Calculated properties

Crystal & Symmetry & System & Theory & Remark & Specific surface energy [J/m²] \\
\hline
InMo3Te3 & P63/m & (23-50) surface & r2SCAN+rVV10 & - & 0.3 \\
ordered Hg$_{0.75}$Zn$_{0.25}$S & P$\bar{4}$3m & (310) facet & r2SCAN+rVV10 & perhaps lowered by a distortion & 0.4 \\
Sc$_2$NiGe & P2$_1$/m & (11$\bar{2}$) facet, spin-paired calculation & r²SCAN & - & 1.4 \\
LuAg16B15Se32 & I-4 & (100) surface & r²SCAN & - & 0.7 \\
orthorhombic Ni$_3$(AsO$_4$)$_2$ & - & (130) facet & r2SCAN+U+rVV10 & - & 1.4 \\
Sm$_2$C$_2$Te & C2/c & (101) facet & r²SCAN & - & 0.6 \\
Sm$_3$Si$_6$N$_{11}$ & P4bm & (111) facet & r²SCAN & - & 1.9 \\
MnPt$_4$ & I4/m & (121) facet & r²SCAN & - & 1.6 \\